Calculated properties

## Si(111), each top Si atom capped by one F, after adsorption of 6.9 F nm⁻², reaction HF(g) → F(surface) + 1/2 H2(g), 1.15 nm² supercell
rev-vdW-DF2//r2SCAN+rVV10 results
remark: r2SCAN+rVV10 missed its lab check on metals; a rebuilt layer, which a real surface needn't reach
mean energy of reaction for building up this coverage from zero: -1.02 eV

## amorphous In-Ga-Zn-O (In:Ga:Zn = 5:1:3), In atom (bonded to 6 O; 2.63 Å from the defect) at interstitial H (charge +1; as a hydroxyl; nearest metals In at 2.6 Å, In at 2.6 Å, In at 2.7 Å, In at 2.7 Å and In at 2.8 Å)
DFT-r2SCAN results
remark: not checked against measurements; a learned potential made the glass; without the cell's charged background, about 0.2 eV higher per unit of positive charge; with the core hole its sign may differ
initial-state contribution to the In 1s binding energy shift from the average over In atoms in the defect-free film: 0.38 eV
initial-state In 1s core-level shift (CLS) from the same atom's binding energy in the pristine structure: 0.22 eV

## palladium (Fm-3m), helium at an interstitial site (He<sub>i</sub>), minimum-energy configuration, He dissolved from the elemental gas
PBEsol on rescaled r2SCAN geometries results
remark: not checked against measurements; run without spin, though r2SCAN would give the crystal moments
solution energy E<sub>sol</sub> excluding zero-point energy: 3.83 eV
solution energy with zero-point vibrational energy (ZPVE) evaluated at the r2SCAN level: 3.91 eV

## wurtzite AlN (P63mc), interstitial Au, charge +1, no free-carrier scattering, 1e20 defects/cm³
r2SCAN + T-matrix and Boltzmann transport results
remark: this method missed its lab check on dopants that give free carriers; the defect's scattering is probably a little low; rough, as an atom is too loosely held to be harmonic
mean phonon relaxation rate due to defect scattering at 2 THz: 21 ns⁻¹
mean phonon relaxation rate due to defect scattering at 3 THz: 130 ns⁻¹
mean phonon relaxation rate due to defect scattering at 4 THz: 190 ns⁻¹
mean phonon relaxation rate due to defect scattering at 6 THz: 130 ns⁻¹
mean phonon relaxation rate due to defect scattering at 8 THz: 160 ns⁻¹
mean phonon relaxation rate due to defect scattering at 12 THz: 210 ns⁻¹

## metathesis reaction SiHI<sub>2</sub>CH<sub>2</sub>CH<sub>3</sub> + Zn(C<sub>2</sub>H<sub>5</sub>)<sub>2</sub> → SiI<sub>2</sub>(CH<sub>2</sub>CH<sub>3</sub>)<sub>2</sub> + ZnH(C<sub>2</sub>H<sub>5</sub>) in the gas phase
ωB97X-D3(BJ) results
Si-C distance (new bond, first product): 1.86 Å
Mayer bond index for the Si-C bond formed in the first product: 1.13
partial atomic charge (Hirshfeld) on Si in product 1: 0.29 e
Zn-H bond length in the second product (bond formed by the reaction): 1.54 Å
Zn–H Mayer bond order in the second product (new bond): 0.94
q(Zn) (Hirshfeld, second product): 0.41 e

## shorted FeCAP made of (001)-oriented Pca21 Hf<sub>0.5</sub>Zr<sub>0.5</sub>O<sub>2</sub> and Mo(110) electrodes, thickness 8 cation planes, ordered alloy, bcc Mo electrodes strained onto the film, abrupt single-domain, P with respect to cubic fluorite, top interface with its first electrode layer replaced by Nb, P directed away from the top
LDA on r2SCAN+rVV10 geometries results
remark: not checked against measurements
top-interface electron Schottky barrier shift with respect to the unmodified interface: -0.47 eV

## gaseous CoCl2(tmeda), name: dichloro(tetramethylethylenediamine)cobalt
G0W0@ωB97X-D3(BJ)//ωB97X-D3(BJ) results
remark: not checked against measurements
binding energy of occupied level 25, counted from the highest, with levels of like energy grouped: 14.0 eV
binding energy of occupied level 26, counted from the highest, with levels of like energy grouped: 14.4 eV
binding energy of occupied level 27, counted from the highest, with levels of like energy grouped: 14.4 eV
binding energy of occupied level 28, counted from the highest, with levels of like energy grouped: 14.9 eV
binding energy of occupied level 29, counted from the highest, with levels of like energy grouped: 14.9 eV
binding energy of occupied level 30, counted from the highest, with levels of like energy grouped: 15.2 eV

## O hopping along the Ir/TiN coincidence interface (Ir(111) ∥ TiN(111), N-terminated), 16:13 surface unit cells, twist angle 13.9°, in-plane strain in TiN of 0.8% and 0.8%
RPBE results
remark: the same calculation in r2SCAN missed its lab check; an idealized interface
ΔE<sub>sub</sub> of O relative to the most stable O state there: 0.44 eV